First-principles data

Sn2TaS3Se3 in P3m1, #156 by DFT (PBEsol) → density of states N(E) averaged over approximately EF ± 0.2 eV 0.245 states/eV per atom
Cu5In4Sn in Cm by rSCAN → density of states N(E) averaged over approximately EF ± 0.2 eV 0.276 states/eV per atom
RuTiP in P-62m, #189, external pressure of 2 GPa by DFT (PBEsol) → density of states N(E) averaged over approximately EF ± 0.2 eV 0.743 states/eV per atom
TiMoSe3Te in P3m1, on the lattice of WMoSe3Te by DFT (PBE) → density of states N(E) averaged over approximately EF ± 0.2 eV 0.342 states/eV per atom